Computed values

Q: What does HSE06 give for Sr2GeS4 (P21/m)?
A: The calculated smallest direct gap is 3.50 eV.

Q: What does HSE06 give for GeSi2O6 (C2)?
A: The calculated smallest direct gap is 6.98 eV.